When a pair made of B at the Al position and B at the Al position (BAl–BAl) in wurtzite AlN (space group P63mc, hexagonal) (in its lowest form at each charge) is calculated with r2SCAN (remark: the pair may not be bound; not checked against measurements), the lowest principal value of the elastic dipole (positive if it expands the crystal) (charge 0) is -27.1 eV, the middle principal value of the elastic dipole (positive if it expands the crystal) (charge 0) is -26.8 eV and the highest principal value of the elastic dipole (positive if it expands the crystal) (charge 0) is -24.7 eV.
When a pair made of F in an interstitial position and C in an interstitial position (F_i–C_i) in diamond cubic Si (in its lowest form at each charge) is calculated with DD-r²SCAN, the lowest principal value of the elastic dipole (positive if it expands the crystal) (charge -1, Fermi level at the valence band top) is -0.8 eV, the middle principal value of the elastic dipole (positive if it expands the crystal) (charge -1, Fermi level at the valence band top) is 7.1 eV and the highest principal value of the elastic dipole (positive if it expands the crystal) (charge -1, Fermi level at the valence band top) is 19.6 eV.
We ran HSE06 on a pair made of H in an interstitial position and Si at the Ga position (H_i–Si_Ga) in zinc blende GaP (in its lowest form at each charge) (remark: the pair may not be bound; not checked against measurements) and found that its lowest principal value of the elastic dipole (positive if it expands the crystal) (charge +2, Fermi level at the valence band top) is 3.2 eV, its middle principal value of the elastic dipole (positive if it expands the crystal) (charge +2, Fermi level at the valence band top) is 3.6 eV and its highest principal value of the elastic dipole (positive if it expands the crystal) (charge +2, Fermi level at the valence band top) is 8.8 eV.
When Pd on Sc's site in L12 Al3Sc (space group Pm-3m) is calculated with r2SCAN (remark: not checked against measurements), the lowest principal value of the elastic dipole (positive if it expands the crystal) is -1.9 eV, the middle principal value of the elastic dipole (positive if it expands the crystal) is -1.9 eV and the highest principal value of the elastic dipole (positive if it expands the crystal) is 1.3 eV.
When Si on Hf's site next to interstitial H in HfZrO4 (space group Pc) (an ordered alloy, in its lowest form at each charge) is calculated with HSE06 (remark: not checked against measurements), the lowest principal value of the elastic dipole (positive if it expands the crystal) (charge +1, Fermi level at the valence band top) is -12.7 eV, the middle principal value of the elastic dipole (positive if it expands the crystal) (charge +1, Fermi level at the valence band top) is -3.7 eV and the highest principal value of the elastic dipole (positive if it expands the crystal) (charge +1, Fermi level at the valence band top) is 10.0 eV.
We ran DD-r²SCAN on a pair made of a Ga vacancy and O at the N position (VGa–ON) in hexagonal GaN (in its lowest form at each charge) (remark: not checked against measurements) and found that its lowest principal value of the elastic dipole (positive if it expands the crystal) (charge -1, Fermi level at the valence band top) is -0.3 eV, its middle principal value of the elastic dipole (positive if it expands the crystal) (charge -1, Fermi level at the valence band top) is 3.3 eV and its highest principal value of the elastic dipole (positive if it expands the crystal) (charge -1, Fermi level at the valence band top) is 4.4 eV.
We ran r2SCAN on As at the Al position (AsAl) in α-Al2O3 (space group R-3c, rhombohedral) (in its lowest form at each charge) (remark: not checked against measurements) and found that its lowest principal value of the elastic dipole (positive if it expands the crystal) (charge +2, Fermi level at the valence band top) is -1.0 eV, its middle principal value of the elastic dipole (positive if it expands the crystal) (charge +2, Fermi level at the valence band top) is -1.0 eV and its highest principal value of the elastic dipole (positive if it expands the crystal) (charge +2, Fermi level at the valence band top) is 15.3 eV.
We ran PBEsol on a pair made of a Si vacancy and Sb at the Si position (VSi–SbSi) in 4H-SiC (in the lowest form on its migration path) (remark: a rival form or path lies close; the supercell may bias an open shell's anisotropy; not checked against measurements) and found that its lowest principal value of the elastic dipole (positive if it expands the crystal) (charge +1, Fermi level at the valence band top) is -16.8 eV, its middle principal value of the elastic dipole (positive if it expands the crystal) (charge +1, Fermi level at the valence band top) is -1.3 eV and its highest principal value of the elastic dipole (positive if it expands the crystal) (charge +1, Fermi level at the valence band top) is 10.7 eV.